DFT results

- Fe5Zn [Cmmm]: MACE-MPA-0 (machine-learned potential) cell volume per atom 12.1 Å3/atom
- Cd$_4$HgS$_3$Te$_2$ (0 1 0) [Cm, monoclinic], d$_{slab}$ = 4.3 Å: HISS ionization potential (IP) 6.42 eV
- CoPd$_3$ [I4/mmm, tetragonal]: mBEEF net magnetic moment μ 0.75 μ_B/atom [experimental value: CoPd3 (phase not stated): saturation moment per atom 0.85 μB (extrapolated to 0 K and infinite field, magnetic induction)]
- RhInBi (1 1 0) [F-43m, cubic], d$_{slab}$ = 20.5 Å: DFT (PBEsol) electron work function 4.37 eV
- PbO$_2$ [Pnma, orthorhombic], lead-site palladium ($\mathrm{Pd_{Pb}}$), 1 out of 8: DFT (PBEsol) (remark: doubtful: the average over energy may be far from the value at the Fermi level itself, and can even change the other way) density of states within about 0.4 eV of the Fermi energy 0.321 states/eV per atom
- W$_2$Mo (1 0 1) [I4/mmm, tetragonal], d$_{slab}$ = 11.9 Å: HSE03 calculated band-gap energy 0.00 eV
- Y6SiAs2Se3 [C2/m]: DFT (PBEsol) density of states within about 0.4 eV of the Fermi energy 0.281 states/eV per atom
- ordered Ta$_{3.5}$Nb$_{0.5}$N$_3$ [C2/m, monoclinic]: HSE06 hybrid DFT cell volume per atom 11.7 Å3/atom
- Ba$_2$TaO$_4$ (0 0 1) [I4/mmm, tetragonal], d$_{slab}$ = 6.6 Å: HISS density of states within about 0.2 eV of the Fermi energy 0.282 states/eV per atom
- CrPO$_5$ [P4/n, tetragonal], 2D sheet, 2 layers thick: rVV10 energy of cleavage 0.45 J/m^2
- Ga$_2$AlB$_2$As$_5$ [R3m, rhombohedral]: HSE06 hybrid DFT calculated band-gap energy 0.93 eV
- ZrTe3 [P21/m], P substituting for Te (site 3 of 3), 1 in 24: r²SCAN+D3(BJ) ΔE$_{sub}$ 1.63 eV
- MgSe [R3m, rhombohedral], selenium-site iodine ($\mathrm{I_{Se}}$) (site 3 of 3), 1 out of 12: AK13 total spin moment m$_s$ of the cell 1 μB, highest spin moment of any atom 0.031 μB
- RhCu$_4$Zn$_5$ (1 0 1) [P4/mmm, tetragonal], d$_{slab}$ = 8.7 Å: HSEsol density of states within about 0.2 eV of the Fermi energy 0.297 states/eV per atom
- BaPt2InSn [P21/m], (010) surface, 9.3 Å film: WC (remark: doubtful: it includes the strain energy of another functional's geometry) surface energy σ 0.95 J/m^2
- Mn$_6$Fe$_3$Co$_2$Ni [Cm, monoclinic]: HSE06 hybrid DFT calculated band-gap energy 0.00 eV